| Compound | System | Theory | Remark | Lattice contribution to thermal conductivity at 300 K including boundary scattering with Lb = 20 nm [W/(m·K)] | Lattice contribution to thermal conductivity at 300 K including boundary scattering with Lb = 100 nm [W/(m·K)] | Lattice contribution to thermal conductivity at 300 K including boundary scattering with Lb = 1000 nm [W/(m·K)] |
|---|---|---|---|---|---|---|
| 4H-SiC | Li_C, 4H, C(k) site, q = +3, off-center Li (vacancy-interstitial-like), no phonon-carrier scattering, n_def = 1×10²⁰ cm⁻³, orientational average | r2SCAN + T-matrix and Boltzmann transport | this method missed its lab check on dopants that give free carriers; the defect's scattering is probably a little low | 23.2 | 46.1 | 76.7 |